Computed values

mBEEF predicts that Al₂Ti₂O₇ (C2/c) (remark: doubtful: it includes the strain energy of another functional's geometry) has a formation energy of -3.3 eV/atom. HSE06 predicts that PbSn₂ZnS₄ (P2/m) has a calculated band gap of 0.0 eV.